Calculated properties

[r2SCAN+rVV10] α-cristobalite SiO₂(101) surface with 4.9 single silanol groups/nm², reaction Ge-O-H* + Zr(NMe2)4 → Ge-O-Zr(NMe2)3* + HNMe2 (next cycle's ligand exchange; following O-H* + GeCl4 → O-GeCl3* + HCl and then O-GeCl3* + H2O → O-GeCl2(OH)* + HCl and then O-GeCl2(OH)* + H2O → O-GeCl(OH)2* + HCl and then O-GeCl(OH)2* + H2O → O-Ge(OH)3* + HCl; the grafted Ge is bonded to one O of the surface), simulation box cross-sectional area: 1.63 nm2: length of the newly formed Zr–O bond in the product = 2.03 Å